Calculated properties

compound	symmetry	functional	result
Al4NiZr	Cmcm	r²SCAN	NN Ni–Al separation 2.28 Å; smallest aluminum–aluminum separation d_min 2.58 Å; NN Zr–Al separation 2.84 Å
Ga2InBa2Sb4	C2/m	r2SCAN+rVV10	NN Ga–Sb separation 2.71 Å; NN In–Sb separation 3.14 Å; NN Ba–Ga separation 3.51 Å
NpBaLiSe3	Cmcm	r2SCAN+rVV10	NN Li–Se separation 2.52 Å; NN Np–Se separation 2.91 Å; NN Ba–Se separation 3.27 Å
Mn3CrSe6	R3	r²SCAN	NN Cr–Se separation 2.53 Å; NN Mn–Se separation 2.55 Å
ScBi2AgS5	Cmc2_1	r²SCAN	NN Ag–S separation 2.47 Å; NN Sc–S separation 2.52 Å; NN Bi–S separation 2.64 Å
K2AsS3	C2/m	r2SCAN+rVV10	NN As–S separation 2.15 Å; NN K–S separation 3.16 Å
Zn3Au2IrY3	P-62m	r²SCAN	NN Ir–Zn separation 2.63 Å; NN Au–Zn separation 2.83 Å; NN Y–Ir separation 2.86 Å
K2H2P2O6·H2O	P2_1/c	r²SCAN	NN H–O separation 0.97 Å; NN P–O separation 1.50 Å; NN K–O separation 2.72 Å